Calculated properties

Formula & System & Theory & Remark & Pt 4f7/2 core-level binding energy (CLBE, Fermi-level reference, aligned to one measured peak) [eV] & ΔBE(Pt 4f7/2) vs. the substrate peak [eV] \\
\hline
clean (111) surface of platinum & surface Pt atom (bonded to 9 Pt, and to Si of the adsorbate; 0.2 Å above the adsorbate-free surface's top heavy atom) beside reacted SiMe3Cl (split into C3H9Si (on Pt) and Cl (on Pt)), coverage 0.94 per nm² & PBEsol ΔSCF on r²SCAN+rVV10 geometries & its lab check passed, but had no case like this; other products may be lower & 71.31 & 0.24 \\